With r2SCAN, we obtain for neutral antisite N on the Ga sublattice (NGa) in Hf4GaN2 (space group No. 11) (28-atom supercell, elemental reference states) (remark: doubtful) a defect formation energy of -1.18 eV.

With PBEsol, we obtain for a neutral In vacancy in Y6In2O (space group Fm-3m) (36-atom cell, from the pure elements) (remark: doubtful) a defect formation energy of 3.92 eV.

With PBEsol, we obtain for a neutral B interstitial in CaMn2NAs (space group Cmcm) (30-atom cell, from the pure elements) (remark: doubtful) a defect formation energy of 1.84 eV.

Calculations on a neutral C vacancy (next to 2 Hf and 4 Ti) in HfTi4C5 (space group C2/m) (30-atom cell, from the pure elements) with PET-OMat-S (machine-learned potential) yield a defect formation energy of 0.52 eV.

With PBEsol, we obtain for a neutral vacant Si site (VSi) (site 4 of 6) in NbSi3C4 (space group No. 6) (32-atom supercell, elemental reference states) a defect formation energy of 4.46 eV.

With r2SCAN, we obtain for neutral antisite Mg on the Ga sublattice (MgGa) (site 2 of 2) in Mg3Ga2Si3N8 (space group No. 81) (32-atom supercell, elemental reference states) a defect formation energy of 0.53 eV.

Calculations on a neutral Zr-on-Al antisite in ZrTa2AlC2 (space group P63/mmc) (48-atom cell, from the pure elements) with r2SCAN yield a defect formation energy of 0.96 eV.

With r2SCAN, we obtain for neutral antisite Zr on the Fe sublattice (ZrFe) in ordered Zr0.25Ti0.75Fe (space group No. 123) (32-atom supercell, elemental reference states) a defect formation energy of 2.94 eV.

Calculations on neutral antisite vanadium on the Cr sublattice in V6CrGe (space group No. 200) (32-atom supercell, elemental reference states) with PBEsol yield a defect formation energy of 0.07 eV.

With rVV10, we obtain for a neutral vacant Ta site (VTa) in Ta2PdSe6 (space group No. 12) (27-atom supercell, elemental reference states) a defect formation energy of 4.68 eV.

With r2SCAN, we obtain for neutral antisite Hf on the Ir sublattice (HfIr) in Sc2HfIr2 (space group No. 164) (45-atom supercell, elemental reference states) a defect formation energy of 4.93 eV.

With PBEsol, we obtain for a neutral interstitial O atom (O_i) in Sc5As4Se (space group No. 71) (30-atom supercell, elemental reference states) a defect formation energy of -1.90 eV.

With HSE06, we obtain for a neutral N vacancy (next to 3 Al) in In3Al3N4As2 (space group Cm) (36-atom cell, from the pure elements) (remark: doubtful: it includes the strain energy of another functional's geometry) a defect formation energy of 0.10 eV.

Calculations on a neutral vacant Ca site (VCa) (next to 9 Ca and 3 La) in Ca3La2 (space group No. 166) (35-atom supercell, Ca-rich conditions) with OFR2 (remark: doubtful: it includes the strain energy of another functional's geometry) yield a defect formation energy of 1.28 eV.

With r2SCAN, we obtain for a neutral vacant O site (VO) (site 3 of 4) in CdZn6O7 (space group No. 5) (28-atom supercell, elemental reference states) a defect formation energy of 4.16 eV.

Calculations on a neutral interstitial H atom (H_i) in BaMg4In8 (space group No. 12) (26-atom supercell, elemental reference states) with PBEsol yield a defect formation energy of 0.21 eV.